Computed values

compound; system; method; remark; result
surface reaction CH3C(CH)OH_ads → CH2C(CH)OH_ads + H_ads on single-crystal Ru(0001); -; optB88-vdW//rev-vdW-DF2; not checked against measurements; reaction energy with each species adsorbed separately -0.06 eV
clean Mo(110) surface; reaction RuCp2 → Ru(C5H5)* + C5H5* (RuCp2 = bis(cyclopentadienyl)ruthenium), 1.12 nm² of surface per supercell; RPBE//r2SCAN+rVV10; not checked against measurements; reaction energy to the adsorbed products, relative to the separated reactants -2.04 eV